Calculated properties

α-Al2O3 (R-3c), Mg on Al's site next to Mg on Al's site, charge +1, spin 3/2, about C1 symmetry, nucleus: Al with 6 O at 1.83 to 2.01 Å, 1.83 Å from the atom with the most spin, mean of 2 alike by DFT-HSE06 (remark: the ground state is unsure) -> ²⁷Al nuclear quadrupole coupling constant (NQCC) 3.40 MHz, η 0.82, N↑ − N↓ in the atom's Voronoi cell -0.009 electrons, Ns↑ − Ns↓ in the atom's PAW sphere -0.003 electrons, p contribution to the site's PAW-sphere spin magnetisation -0.005 electrons, integrated d spin density inside the atomic PAW sphere -0.002 electrons
wurtzite AlN (P63mc), Be on Al's site next to Mg on Al's site, charge -1, spin 1/2, about Cs symmetry, nucleus: Al with 4 N at 1.87 to 1.90 Å, 1.9 Å from the atom with the most spin, mean of 2 alike by DFT-HSE06 -> ²⁷Al nuclear quadrupole coupling constant (NQCC) 3.40 MHz, η 0.41, N↑ − N↓ in the atom's Voronoi cell -0.002 electrons, Ns↑ − Ns↓ in the atom's PAW sphere -0.003 electrons, p contribution to the site's PAW-sphere spin magnetisation -0.005 electrons, integrated d spin density inside the atomic PAW sphere 0.003 electrons